Crystal; Symmetry; Case; Method; Remark; Result
elementary step H2O2* → OOH* + H* on Ir(111) precovered with 1.9 cyclopentadienyl groups per nm²; -; 1.61 nm² cell; harmonic transition-state theory on RPBE//rev-vdW-DF2; "an adsorbed state may be short-lived; the layer has a lower arrangement that the search missed"; log10 of the backward rate constant in s⁻¹ (300 °C, per site at unit coverages) 7.9
Cl⁻ coordination to aqueous [SnCl2(H2O)] forming [SnCl3]⁻ with loss of H2O; -; -; r2SCAN-D4/SMD//B3LYP-D4 with no outer waters; "the same calculation in ωB97M-V/SMD missed its lab check; the method's mean absolute error on like measurements is 10.1 log units"; log10 of the binding constant at 25 °C 9.6
quartz (SiO2); P3221; substitutional Zr on the Si site next to K in an interstitial position (Zr_Si–K_i), charge 0, spin 1/2, about C1 symmetry, nucleus: O with 1 Si at 1.58 Å and 1 Zr at 2.00 Å, 2.0 Å from the atom with the most spin; r2SCAN on HSE06 geometries; "this charge is never the stable one; in a test radical the isotropic part was over 25% off the all-electron value"; "isotropic ¹⁷O hyperfine coupling a -15.4 MHz; axial ¹⁷O hyperfine coupling b (A∥ = a + 2b) -1.79 MHz"
amorphous In-Ga-Zn oxide (In:Ga:Zn = 1:1:2); -; "In atom (bonded to 5 O; to 6 O without the defect; 3.72 Å from the defect) at interstitial H (charge -1; as H on metal; nearest metals Zn at 1.6 Å, In at 1.9 Å, Ga at 2.5 Å, Ga at 3.0 Å and Ga at 3.4 Å)"; HSE06 on r2SCAN geometries; "such values missed their lab check, which had only other elements; a learned potential made the glass; usually not the lowest form at this charge; includes a lasting rearrangement of the glass"; quadrupole coupling C_Q of ¹¹⁵In -252 MHz
I loss from adsorbed SiH2I2 to give SiH2I* and I* on the Ni/Si termination of NiSi(111) after preadsorption of 8.6 CO/nm²; -; 1.16 nm² cell; harmonic transition-state theory on r2SCAN+rVV10//rev-vdW-DF2; "the same calculation in rev-vdW-DF2 missed its lab check on clean surfaces' barriers; the layer rearranges into a higher form than its reference, and a lower one may exist"; log10 of the reaction probability per collision from the gas (300 °C, if the layer doesn't block it) -22.3
β-Si3N4; -; substitutional C on the N site next to substitutional Mg on the Si site (C_N–Mg_Si), in its lowest form at each charge; HSE06; "the pair may not be bound; its two charges lie on unlike sites or axes; not checked against measurements"; "transition level above valence band (-1/-2) 2.73 eV; pressure coefficient of the transition level's height above the valence band (-1/-2) 24 meV/GPa; pressure coefficient of the transition level's depth below the conduction band (-1/-2) -10 meV/GPa"
single Cu adatom on a WS2 monolayer; -; -; HSE06//r2SCAN+rVV10; the same calculation in r2SCAN+rVV10 missed its lab check on barriers; hopping diffusion barrier in the easiest direction 0.108 eV
amorphous Ru72B28 with one added Na atom; -; relaxed from the largest voids, mean over sites; r²SCAN; a learned potential made the glass; "Bader charge of Na (at the easiest hop's saddle) 0.76 e; Bader volume of Na (at the easiest hop's saddle) 6.5 Å³; magnetic moment of Na (at the easiest hop's saddle) 0 μB; distance from Na to its nearest atom (at the easiest hop's saddle) 2.39 Å"
splitting of the silicon–hydrogen bond of Si(OSiH3)3–H (a cluster mimicking the native oxide film on silicon) by OH⁻ in water; -; 3 further explicit waters, etchant at 1 mol/L, associative path; PBE0-D3(BJ)/SMD//B3LYP-D4; "this method missed its lab check; in ωB97M-V/SMD it lies below a neighboring minimum, so is no barrier from that side"; Gibbs energy of the third transition state relative to the separated reactants (H transfer, 25 °C) 13.3 kJ/mol
the aqueous reaction H2O2 + Ga(OH)2(NHGaF2(H2O))(H2O) → GaF2(OOH)(H2O) + Ga(OH)2(NH2)(H2O); -; undissociated molecules at 1 mol/L in pure water, no explicit solvent; ωB97M-V/C-PCM//B3LYP-D4; checked against only a few measurements; Gibbs energy of reaction at 25 °C 19.4 kJ/mol
reaction RuCp2* → Ru(cyclo[CCHCHCHCH])(Cp)* + H* on Ru(0001); -; -; harmonic transition-state theory on RPBE//rev-vdW-DF2; an adsorbate's ring lies on the surface, and has nearly left its metal; log10 of the backward rate constant in s⁻¹ (300 °C, per site at unit coverages) -3.9
a Ge vacancy near the interface of SiO2 on relaxed Si0.25Ge0.75(001); -; 9.0 Å into the Si0.25Ge0.75 from interface 2, at a site bonded to 3 Ge + 1 Si, Fermi level at the VBM of Si0.25Ge0.75, against Ge; HSE06; "one site in one model; not converged with the cell's size; not checked against measurements"; "formation energy (charge +1) 3.75 eV; formation energy (charge -2) 4.11 eV; formation energy (charge -3) 4.98 eV"